## K2MoOCl5 (Pnma), (011) surface, ending in KCl over Cl and OCl
r²SCAN+rVV10 results
outer atoms move out from slab middle (Cl): 0.04 Å
outer atoms move out from slab middle (K): -0.35 Å

## monoclinic MgH<sub>6</sub>S<sub>4</sub>O<sub>16</sub>(010) surface (P2<sub>1</sub>/c, #14), 2 H (out of H<sub>2</sub>O) termination above O (out of H<sub>2</sub>O) and O, from the bulk band edges
HSE06 hybrid DFT results
electron affinity: 0.99 eV

## tetragonal HgCuAgGeS<sub>4</sub> (I-4, #82), Ge monovacancy, optimal growth conditions for forming the defect
r²SCAN with HSE06 band edges results
remark: further charges may be stable
formation energy with Fermi level at valence band top (charge -4): 7.81 eV

## monoclinic Ga<sub>2</sub>O<sub>3</sub>, defect pair of a Be atom occupying a Ga lattice site and a Be atom occupying a Ga lattice site
HSE06 hybrid DFT results
net spin moment (charge 0): 0 μB
net spin moment (charge -1): 1 μB
net spin moment (charge -2): 0 μB

## monoclinic AlGaCu<sub>2</sub>Se<sub>2</sub>S<sub>2</sub> (C2, #5), Ga monovacancy
r²SCAN with HSE06 band edges results
remark: further charges may be stable
transition level above valence band (-2/-3): 1.02 eV
transition level below conduction band (-2/-3): 1.16 eV

## orthorhombic Zr<sub>2</sub>Sc(001) surface (Cmcm, #63), Zr2Sc termination above Zr2Sc
r2SCAN meta-GGA results
outer atoms move out from slab middle (Sc): 0.01 Å
outer atoms move out from slab middle (Zr): -0.12 Å

## Sr2ZnS3 (Pnma), interstitial Sr, in the growth that favours it most
r²SCAN with HSE06 band edges results
remark: further charges may be stable
formation energy with Fermi level at valence band top (charge +2): -0.08 eV

## α-Zr<sub>2</sub>N<sub>2</sub>S(10-10) surface, a half layer of S termination above ZrN, from the bulk band edges
r2SCAN meta-GGA results
ionization potential: 5.71 eV